Calculated properties

crystal  symmetry  case  functional  result  lab value
cubic CsPbF<sub>3</sub>  Pm-3m, no. 221  -  DFT (PBE)  frequency of the lowest Γ-point optical mode (negative values denote imaginary frequencies) -50.29 cm^-1  -
YZn3C2  P6/mmm  -  WC  frequency of the lowest Γ-point optical mode (negative values denote imaginary frequencies) -199.1 cm^-1  -
PbCdI₄  P3m1  +3.6% biaxial strain in the (0001) plane, other dimensions held  DFT (LDA)  frequency of the lowest Γ-point optical mode (negative values denote imaginary frequencies) 12.50 cm^-1  -
MgCd2ZnS4  P3m1  -  DFT (PBEsol)  frequency of the lowest Γ-point optical mode (negative values denote imaginary frequencies) 33.76 cm^-1; orientationally averaged electronic relative permittivity ε<sub>r</sub>,∞ 5.566; directionally averaged long-wavelength refractive index 2.359  -
CdCl<sub>2</sub>  P6<sub>3</sub>mc, no. 186  -  PBE+D3(BJ)  frequency of the lowest Γ-point optical mode (negative values denote imaginary frequencies) 24.27 cm^-1; orientationally averaged electronic relative permittivity ε<sub>r</sub>,∞ 3.490; directionally averaged long-wavelength refractive index 1.868; optical birefringence (extraordinary minus ordinary) -0.174  CdCl2 (R-3m): refractive index 1.85 (at 589 nm, middle principal value)
ZrPtSi  F-43m  -1.5% biaxial strain in the (001) plane  DFT (PBE)  frequency of the lowest Γ-point optical mode (negative values denote imaginary frequencies) 209.1 cm^-1  -
InAlBN3  P3m1  -  PET-OMat-S (machine-learned potential)  frequency of the lowest Γ-point optical mode (negative values denote imaginary frequencies) -62.42 cm^-1  -
HfSiC<sub>2</sub>  P3m1, no. 156  -  PET-OMat-S (machine-learned potential)  frequency of the lowest Γ-point optical mode (negative values denote imaginary frequencies) 38.29 cm^-1  -